r2SCAN+rVV10 run on (001)-oriented SrRuO3/P4mm-PbTiO3/SrRuO3 heterostructure with RuO2-terminated electrodes under short-circuit boundary conditions, 25 cation planes thick, ending in PbO, cubic perovskite SrRuO3 strained to fit the film, abrupt single-domain model, planes counted from the interface that the polarization points away from (remark: not checked against measurements) finished: avg. cation Bader charge, cation plane no. 25 = 1.42 e